formula & symmetry & system & theory & result \\
\hline
magnesium zinc oxide (MgZn$_{5}$O$_{6}$) & R3, #146 & pressurized to 6 GPa & revTPSS & theoretical energy gap 1.12 eV \\
lead silicide (PbSi$_{5}$) & P3m1, #156 & - & GGA-PBEsol & theoretical energy gap 0.00 eV \\
ordered Ga$_{0.5}$Al$_{0.5}$P & P3m1, #156 & constrained to the GaAlAs$_{2}$ lattice & PET-MAD-S 1.6+D3(BJ) (machine-learned potential) & B$_{0}$ 52 GPa \\
tantalum cobalt germanide (TaCo$_{6}$Ge$_{6}$) & P6/mmm, #191 & - & r²SCAN & cell volume per atom 12.6 Å³ per atom \\